Simulation summary

Si0.5Ge0.5(100)-(2×1), with one Cl on each dimer atom, etch step (*Ge)(*GeCl)(*Si)SiCl + HCl(g) → (*GeCl)(*Si)SiCl2 + *GeH (HCl breaking the Si-Ge back bond), 1.22 nm² cell; RPBE//r²SCAN+rVV10 (remark: not checked against measurements; one random arrangement of the alloy); E_ads before reaction (negative = bound): 0.06 eV; energy of the product relative to the separated reactants: 1.02 eV
α-cristobalite SiO2(101) with single silanols (one OH per surface Si) at 4.9 per nm², reaction O-SiMe2(NMe2)* + MeOH → O-SiMe2(OMe)* + HNMe2 (co-reactant's ligand exchange; following O-H* + SiMe2(NMe2)2 → O-SiMe2(NMe2)* + HNMe2; the grafted Si is bonded to one O of the surface), 1.63 nm² slab cell; rev-vdW-DF2//r²SCAN+rVV10 (remark: not checked against measurements); E_ads before reaction (negative = bound): -0.75 eV; ΔE_rxn from the separated reactants to the separated products: -0.24 eV; ΔE_rxn from the separated reactants to the separated products, at the most favourable site found: -0.38 eV
Si(001) surface with a 2×1 surface unit cell and H termination, reaction SiHCl(g) + H* → SiH2Cl* (insertion in a surface bond) at a surface Si atom, 2.36 nm² slab cell; ωB97M-V//r²SCAN+rVV10 with a CCSD(T) cluster correction (remark: not checked against measurements); E_ads before reaction (negative = bound): -0.68 eV; E(product) − E(separated reactants): -2.33 eV
β-Si3N4(0001) with 6.0 NH2 and 6.0 NH per nm², reaction N-SiH2(NEt2)* + N → N-SiH2(NEtCHMe)* + NH (hydrogen abstraction by a radical; following N-H* + SiH2(NEt2)2 → N-SiH2(NEt2)* + HNEt2; the grafted Si is bonded to one NH of the surface), 1.50 nm² cell; rev-vdW-DF2//r²SCAN+rVV10 (remark: not checked against measurements; no other adsorption site was searched); adsorption energy E_ads of the reactant (negative = exothermic): -0.06 eV
H-terminated Ge(100)-(2×1) (one H per dimer atom), etch step (*Ge)2(*GeH)GeH + HCl(g) → (*Ge)(*GeH)GeHCl + *GeH (HCl breaking the Ge-Ge back bond), periodic slab with a lateral area of 1.28 nm²; HSE06-D3(BJ)//r²SCAN+rVV10 (remark: not checked against measurements); adsorption energy E_ads before reaction (negative = exothermic): -0.25 eV; energy change on forming the product from the separated reactants: 0.17 eV
4H-SiC(0001) with H on all other sites, reaction N2(g) → N2* (addition to dangling bonds; one N atom bonds to each site) at two neighbouring top atoms (bare Si and bare Si), 0.98 nm² slab cell; rev-vdW-DF2//r²SCAN+rVV10 (remark: not checked against measurements; its electronic state is in doubt); E_ads before reaction (negative = bound): -0.09 eV; E(product) − E(separated reactants): -0.80 eV
amorphous HfO2 with 6.7 F/nm², ligand transfer F* + SnCl4 → Cl* + SnFCl3, which hands Cl to a top Hf atom (originally bonded to 5 F and 1 O), lateral cell area of 1.19 nm²; RPBE//r²SCAN+rVV10 (remark: not checked against measurements; one patch of a glass that a learned potential made; the surface is metastable, as it has a lower form); E_ads before reaction (negative = bound): 0.26 eV; ΔE_rxn (separated reactants → separated products): 0.60 eV; reaction energy before product desorption, relative to the separated reactants: 0.81 eV; desorption energy of the gaseous reaction product: -0.21 eV